Compound & Case & Functional & Remark & Result \\
\hline
a-InGaO (In:Ga = 1:5) & H that isn't a hydroxyl's at an O vacancy holding one H (charge 0; with one electron trapped on metals) & HSE06 on r²SCAN geometries & not checked against measurements; a learned potential made the glass; such forms are almost never the stable ones; some sites may ionize in a larger cell; some sites aren't minima in HSE06; some sites have a separate and much higher structure than the next lower charge's & mean ¹H A_iso over 25 sites 42 MHz; ¹H hyperfine Fermi contact term (minimum over 25 sites) 2.0 MHz; maximum ¹H Fermi contact term among 25 sites 261 MHz; spread (1 s.d.) of the isotropic hyperfine constant a_iso of ¹H among 25 sites 61 MHz; mean isotropic hyperfine coupling constant of ¹H over the 6 sites bonded to 1 Ga 39 MHz; mean isotropic hyperfine coupling constant of ¹H over the 9 sites bonded to 2 Ga 25 MHz \\
amorphous InGaZnO4 of low density (4.75 g/cm³) & H atom (neighbours In at 1.84 Å (which has 4 O), Zn at 1.85 Å (4 O); nearest O at 2.60 and 2.61 Å) at an O vacancy holding one H (charge 0; as H on metal; the missing O was bonded to 2 In and 1 Zn; nearest metals In at 2.1 Å, Zn at 2.5 Å, In at 2.5 Å, Zn at 2.6 Å and Zn at 3.7 Å) & LAK on r²SCAN geometries & not checked against measurements; a learned potential made the glass; this form is never the stable one in HSE06 & ¹H Fermi contact hyperfine coupling 50.1 MHz; smallest-magnitude principal value of the ¹H hyperfine tensor 46.1 MHz; principal hyperfine parameter Aii of ¹H (second largest in magnitude) 46.6 MHz; A_max(¹H) (hyperfine principal value of largest magnitude) 57.6 MHz \\
amorphous indium gallium zinc oxide with an atomic ratio of In:Ga:Zn = 3:1:2 & H atom (neighbours Ga at 1.65 Å (which has 4 O), In at 2.38 Å (3 O); nearest O at 2.71 and 2.73 Å) at an O vacancy holding one H (charge 0; as H on metal; the missing O was bonded to 2 In and 1 Ga; nearest metals Ga at 1.8 Å, In at 2.4 Å, In at 2.5 Å, Ga at 3.1 Å and Zn at 3.2 Å) & DFT-r2SCAN & not checked against measurements; a learned potential made the glass; it may ionize in a larger cell; this form is never the stable one in HSE06 & ¹H Fermi contact hyperfine coupling 104 MHz; smallest-magnitude principal value of the ¹H hyperfine tensor 99.0 MHz; principal hyperfine parameter Aii of ¹H (second largest in magnitude) 101 MHz; A_max(¹H) (hyperfine principal value of largest magnitude) 113 MHz \\
a-InGaO (In:Ga = 1:2) & H atom (neighbours Ga at 1.62 Å (which has 4 O), Ga at 1.93 Å (5 O); nearest O at 2.44 and 2.59 Å) at an O vacancy holding one H (charge 0; as H on metal; the missing O was bonded to 3 Ga; nearest metals Ga at 1.6 Å, Ga at 2.2 Å, Ga at 2.6 Å, Ga at 2.8 Å and Ga at 3.1 Å) & LAK on r²SCAN geometries & not checked against measurements; a learned potential made the glass; this form is never the stable one in HSE06 & ¹H Fermi contact hyperfine coupling 24.1 MHz; smallest-magnitude principal value of the ¹H hyperfine tensor 23.1 MHz; principal hyperfine parameter Aii of ¹H (second largest in magnitude) 23.4 MHz; A_max(¹H) (hyperfine principal value of largest magnitude) 25.9 MHz \\
amorphous In-Ga-Zn oxide (In:Ga:Zn = 2:1:3) & H atom (neighbours Ga at 1.55 Å (which has 3 O), Zn at 1.98 Å (4 O); nearest O at 2.41 and 2.62 Å) at an O vacancy with one H 2.1 Å away (charge 0; as H on metal; the missing O was bonded to 2 In, 1 Ga and 1 Zn; the metals nearest to the vacant site are In at 1.7 Å, In at 1.8 Å, Ga at 2.5 Å, Zn at 2.6 Å and Zn at 3.2 Å) & DFT-r2SCAN & not checked against measurements; a learned potential made the glass; this form is never the stable one in HSE06 & ¹H Fermi contact hyperfine coupling 37.1 MHz; smallest-magnitude principal value of the ¹H hyperfine tensor 34.8 MHz; principal hyperfine parameter Aii of ¹H (second largest in magnitude) 35.5 MHz; A_max(¹H) (hyperfine principal value of largest magnitude) 40.9 MHz \\
amorphous Ga2O3 & H atom (neighbours Ga at 1.52 Å (which has 4 O); nearest O at 2.35 and 2.52 Å) at an O vacancy with one H 2.5 Å away (charge 0; as H on metal; the missing O was bonded to 3 Ga; the metals nearest to the vacant site are Ga at 1.8 Å, Ga at 1.8 Å, Ga at 2.5 Å, Ga at 3.1 Å and Ga at 3.4 Å) & DFT-r2SCAN & not checked against measurements; a learned potential made the glass; this form is never the stable one in HSE06 & ¹H Fermi contact hyperfine coupling 32.3 MHz; smallest-magnitude principal value of the ¹H hyperfine tensor 30.1 MHz; principal hyperfine parameter Aii of ¹H (second largest in magnitude) 31.0 MHz; A_max(¹H) (hyperfine principal value of largest magnitude) 35.8 MHz \\
amorphous In-Ga-Zn oxide (In:Ga:Zn = 5:1:6) & H atom (neighbours Zn at 1.60 Å (which has 3 O), Zn at 1.69 Å (4 O); nearest O at 2.27 and 2.57 Å) at an O vacancy with one H 2.4 Å away (charge 0; as H on metal; the missing O was bonded to 2 In and 2 Zn; the metals nearest to the vacant site are In at 1.8 Å, In at 2.0 Å, In at 2.5 Å, Zn at 2.5 Å and Zn at 2.8 Å) & LAK on r²SCAN geometries & not checked against measurements; a learned potential made the glass; it may ionize in a larger cell; this form is never the stable one in HSE06 & ¹H Fermi contact hyperfine coupling 62.7 MHz; smallest-magnitude principal value of the ¹H hyperfine tensor 61.1 MHz; principal hyperfine parameter Aii of ¹H (second largest in magnitude) 61.3 MHz; A_max(¹H) (hyperfine principal value of largest magnitude) 65.7 MHz \\
amorphous Ga-Zn oxide (Ga:Zn = 2:1) & H atom (neighbours Ga at 1.69 Å (which has 3 O), Ga at 1.74 Å (3 O); nearest O at 2.60 and 2.63 Å) at an O vacancy holding one H (charge 0; as H on metal; the missing O was bonded to 2 Ga and 1 Zn; nearest metals Ga at 1.8 Å, Ga at 1.8 Å, Zn at 2.2 Å, Ga at 3.0 Å and Zn at 3.1 Å) & DFT-r2SCAN & not checked against measurements; a learned potential made the glass; this form is never the stable one in HSE06 & ¹H Fermi contact hyperfine coupling 1.7 MHz; smallest-magnitude principal value of the ¹H hyperfine tensor 0.7 MHz; principal hyperfine parameter Aii of ¹H (second largest in magnitude) 0.8 MHz; A_max(¹H) (hyperfine principal value of largest magnitude) 3.7 MHz \\
a-GaZnO (Ga:Zn = 1:2) & H atom (neighbours Ga at 1.64 Å (which has 4 O), Zn at 1.73 Å (4 O); nearest O at 2.48 and 2.54 Å) at an O vacancy with one H 2.9 Å away (charge 0; as H on metal; the missing O was bonded to 1 Ga and 3 Zn; the metals nearest to the vacant site are Zn at 1.7 Å, Zn at 1.9 Å, Ga at 3.4 Å, Zn at 3.4 Å and Ga at 3.6 Å) & HSE06 on r²SCAN geometries & not checked against measurements; a learned potential made the glass; this form is never the stable one in HSE06 & ¹H Fermi contact hyperfine coupling 8.3 MHz; smallest-magnitude principal value of the ¹H hyperfine tensor 6.4 MHz; principal hyperfine parameter Aii of ¹H (second largest in magnitude) 6.6 MHz; A_max(¹H) (hyperfine principal value of largest magnitude) 12.0 MHz \\
amorphous indium gallium zinc oxide with an atomic ratio of In:Ga:Zn = 4:2:3 & H atom (neighbours Zn at 1.58 Å (which has 3 O), Ga at 1.79 Å (4 O); nearest O at 2.39 and 2.56 Å) at an O vacancy with one H 3.1 Å away (charge 0; as H on metal; the missing O was bonded to 1 In, 1 Ga and 2 Zn; the metals nearest to the vacant site are Zn at 1.9 Å, In at 2.2 Å, In at 2.4 Å, Ga at 2.7 Å and Ga at 3.4 Å) & HSE06 on r²SCAN geometries & not checked against measurements; a learned potential made the glass; it may ionize in a larger cell; this form is never the stable one in HSE06 & ¹H Fermi contact hyperfine coupling 17.2 MHz; smallest-magnitude principal value of the ¹H hyperfine tensor 15.7 MHz; principal hyperfine parameter Aii of ¹H (second largest in magnitude) 15.9 MHz; A_max(¹H) (hyperfine principal value of largest magnitude) 20.0 MHz \\
amorphous indium gallium zinc oxide with an atomic ratio of In:Ga:Zn = 1:1:2 & H atom (neighbours Ga at 1.90 Å (which has 4 O), Zn at 2.02 Å (4 O), In at 2.05 Å (3 O); nearest O at 2.50 and 2.64 Å) at an O vacancy holding one H (charge 0; as H on metal; the missing O was bonded to 1 In, 1 Ga and 2 Zn; nearest metals In at 1.6 Å, Zn at 2.3 Å, Zn at 2.4 Å, Ga at 2.4 Å and Ga at 3.5 Å) & LAK on r²SCAN geometries & not checked against measurements; a learned potential made the glass; this form is never the stable one in HSE06 & ¹H Fermi contact hyperfine coupling 198 MHz; smallest-magnitude principal value of the ¹H hyperfine tensor 192 MHz; principal hyperfine parameter Aii of ¹H (second largest in magnitude) 195 MHz; A_max(¹H) (hyperfine principal value of largest magnitude) 208 MHz \\
amorphous indium gallium zinc oxide with an atomic ratio of In:Ga:Zn = 3:1:1 & H atom (neighbours Zn at 1.67 Å (which has 3 O), Zn at 2.00 Å (4 O); nearest O at 2.68 and 2.69 Å) at an O vacancy holding one H (charge 0; as H on metal; the missing O was bonded to 1 In and 3 Zn; nearest metals Zn at 2.0 Å, Zn at 2.0 Å, In at 2.2 Å, Zn at 2.8 Å and In at 3.0 Å) & HSE06 on r²SCAN geometries & not checked against measurements; a learned potential made the glass; it may ionize in a larger cell; this form is never the stable one in HSE06 & ¹H Fermi contact hyperfine coupling 81.3 MHz; smallest-magnitude principal value of the ¹H hyperfine tensor 78.7 MHz; principal hyperfine parameter Aii of ¹H (second largest in magnitude) 79.4 MHz; A_max(¹H) (hyperfine principal value of largest magnitude) 85.7 MHz \\